Calculated properties

With SCAN+rVV10, we obtain for the (11-20) facet of calcium tin oxide CaSnO3 (R-3) (11.0 Å thick layer) an E_vac − E_CBM of 3.71 eV.
With HSE, we obtain for the (001) facet of O3 P1 Tl1 (P21/c) (18.1 Å thick layer) an E_vac − E_CBM of 2.23 eV.
With r²SCAN+D3(BJ), we obtain for a two-dimensional (2D) nanosheet of Cu1 O4 S1 (P21/m) (thickness of 2 layers) (remark: not the ground state) an E_vac − E_CBM of 6.57 eV.
Calculations on the (100) facet of Ba1 Cu1 F1 S1 (P4/nmm) (8.1 Å thick layer) with r²SCAN yield an E_vac − E_CBM of 1.59 eV.
Calculations on the (110) facet of francium potassium aluminum chloride Fr2KAlCl6 (Fm-3m) (11.2 Å thick layer) with HSE yield an E_vac − E_CBM of 2.04 eV.
With PBEsol+D3(BJ), we obtain for the (001) surface of KSbF6 (Fm-3m) (13.6 Å film) an E_vac − E_CBM of 4.54 eV.
Calculations on the (100) facet of F1 H2 K3 (Immm) (7.7 Å thick layer) with r²SCAN yield an E_vac − E_CBM of 0.40 eV.
Calculations on the (001) facet of rutile HfO2 (9.6 Å thick layer) with DFT-LDA yield an E_vac − E_CBM of 2.42 eV. Experimentally, HfO2 (phase not stated) has an electron affinity of 2.7 eV.
With r²SCAN, we obtain for the (010) surface of BaCaSn (Pnma) (10.5 Å film) an E_vac − E_CBM of 2.31 eV.
Calculations on the (100) surface of RbMgAgTe2 (I-4m2) (11.2 Å film) with HSE yield an E_vac − E_CBM of 2.83 eV.
Calculations on the (001) facet of indium gallium aluminum selenide In2GaAlSe6 (C2/c) (5.3 Å thick layer) with HSE yield an E_vac − E_CBM of 3.74 eV.
With DFT-LDA, we obtain for a sheet of SnAu2F8 (P-1) (2 layers) an E_vac − E_CBM of 7.37 eV.
With HSE, we obtain for the (100) facet of Pb2 Se1 Te1 (I41/amd) (15.7 Å thick layer) an E_vac − E_CBM of 3.69 eV.
Calculations on the (110) facet of cobalt indium oxide Co3In2O8 (C2/m) (4.9 Å thick layer) with r²SCAN yield an E_vac − E_CBM of 5.26 eV.
With rVV10, we obtain for a two-dimensional (2D) nanosheet of hafnium sulfide HfS2 (R-3m) (thickness of 4 layers) an E_vac − E_CBM of 5.37 eV.
Calculations on the (10-10) facet of cesium vanadium iodide CsVI3 (P63/mmc) (20.7 Å thick layer) with HSE12 (remark: not the ground state) yield an E_vac − E_CBM of 1.41 eV.
With DFT-LDA, we obtain for the (100) facet of Al2 In1 P2 Sb1 (Imm2) (12.3 Å thick layer) an E_vac − E_CBM of 4.49 eV.
Calculations on a thin film exposing the (10-10) face of lithium lanthanum silver phosphide LiLaAg2P2 (about 15 Å thick, orientation given in the ordered crystal's axes, with gold in place of the outermost silver) with mBEEF yield an E_vac − E_CBM of 3.25 eV.
Calculations on a two-dimensional (2D) nanosheet of In1 Sb6 Sc1 Se8 Te4 with r²SCAN (remark: doubtful) yield an E_vac − E_CBM of 5.10 eV.
Calculations on a two-dimensional (2D) nanosheet of Ag2 Cd1 P2 S6 with r²SCAN yield an E_vac − E_CBM of 3.89 eV.
With HSE06@PBE, we obtain for the (10-11) facet of calcium zinc phosphide CaZn2P2 (P-3m1) (9.2 Å thick layer) an E_vac − E_CBM of 3.53 eV.
With DFT-LDA, we obtain for the (100) facet of barium zinc oxide BaZnO2 (Pna21) (12.6 Å thick layer) an E_vac − E_CBM of 1.42 eV.
With r²SCAN+rVV10, we obtain for a sheet of NiS6F2 (C2/m) (1 layer) (remark: not the ground state; doubtful: the k-points may have missed a band edge, or a crossing of bands) an E_vac − E_CBM of 4.43 eV.
With HSE, we obtain for a thin film exposing the (110) face of rubidium scandium oxide RbScO2 (approximately 10 Å thick, indexed in the unit cell of the ordered structure) an E_vac − E_CBM of 1.23 eV.
Calculations on a two-dimensional (2D) nanosheet of Ca1 O4 Sb2 (C2/m) (thickness of 2 layers) with EV93 yield an E_vac − E_CBM of 1.53 eV.
With HISS, we obtain for a neutral Te-on-Sn antisite (Te_{Sn}) in a sheet of Se6 Sn2 Te1 (27-atom supercell) an E_vac − E_CBM of 4.80 eV.
With r²SCAN, we obtain for the (010) facet of P1 Sb1 Sn1 Sr2 (P21/m) (17.6 Å thick layer) an E_vac − E_CBM of 3.47 eV.
With DFT-LDA, we obtain for a two-dimensional (2D) nanosheet of Cl7 Nb3 Te1 (remark: doubtful) an E_vac − E_CBM of 4.92 eV.
Calculations on the (001) facet of Li2 S3 Te1 (P21/c) (7.7 Å thick layer) with N12-SX yield an E_vac − E_CBM of 4.02 eV.
With GGA-PBEsol, we obtain for the (110) facet of Cu2 Ge1 Hg1 S2 Se2 (Fmm2) (5.6 Å thick layer) an E_vac − E_CBM of 4.92 eV.
Calculations on a two-dimensional (2D) nanosheet of indium gallium sulfide InGaS2 (P63mc) (layer count 1) with r²SCAN+D4 (remark: doubtful) yield an E_vac − E_CBM of 4.36 eV.
With HSE, we obtain for the (010) surface of IrAsTe (Pca21) (12.3 Å film) an E_vac − E_CBM of 4.23 eV.